{"formula": "Ca2N", "sg": "Fd-3m", "xc": "DFT-r2SCAN", "real part of the dielectric function at 633 nm": 4.6, "imaginary part of the dielectric function at 633 nm": 0.74}
{"formula": "AuAgCs4Sb2", "sg": "#12", "xc": "r²SCAN+rVV10", "E_form [eV/atom]": -0.56}
{"formula": "C4H5AgN4S2", "sg": "#2", "xc": "r²SCAN+rVV10", "B0 [GPa]": 13}
{"formula": "HfTi3Ru2", "sg": "P4/mmm", "xc": "DFT-r2SCAN", "CIE L*": 79, "a*": 3, "b* value": -1, "chroma (C*ab)": 3}